## ScNb2Si2 [P4/mbm], (100) surface, 17.1 Å film
BEEF-vdW results
theoretical band gap: 0.00 eV

## (10-10) UHg2 surface [P6/mmm], 17.6 Å film
PBEsol+SOC results
theoretical band gap: 0.00 eV

## (100) Li2HgSiSe4 surface [I-42m], 14.3 Å film
EV93 results
theoretical band gap: 1.05 eV

## (001) ordered Sn0.5Ge0.5O2 surface [Pmmm], 9.8 Å film
SCAN results
theoretical band gap: 1.46 eV

## In2Ga3AlP4Sb2 [Cm]
GW (G₀W₀@HSE06) results
theoretical band gap: 0.78 eV

## PtTeCl2 [P-1]
r2SCAN+rVV10 results
theoretical band gap: 1.29 eV

## KNa3H4S4 [P1]
HSE06 results
theoretical band gap: 4.17 eV

## (10-10) Mg6PtAg2 surface [P-3m1], 8.1 Å film
HSE06 results
theoretical band gap: 0.00 eV

## (100) HfTa6Mo2 surface [C2/m], 9.8 Å film
HSE06 results
theoretical band gap: 0.00 eV

## (100) Ag2GeO3 surface [Cmc2_1], 9.7 Å film
PBEsol results
theoretical band gap: 0.56 eV
observed: bulk Ag2GeO3 (phase not stated): band gap 1.8 eV

## AsPSe3 [C2/m]
M05 results
theoretical band gap: 2.10 eV

## Ti4RuCoCu2 [P4mm]
HISS results
theoretical band gap: 0.00 eV

## (101) ZrV2Ga4 surface [I4/mmm], 12.0 Å film
r²SCAN results
theoretical band gap: 0.00 eV

## (010) ScAu5 surface [C2/m], 8.1 Å film
PBEsol results
theoretical band gap: 0.00 eV

## YPtP [P-6m2]
r²SCAN results
theoretical band gap: 0.00 eV

## (100) Cs2SnCl2At2 surface [I4/mmm], 8.3 Å film
TM results
theoretical band gap: 1.88 eV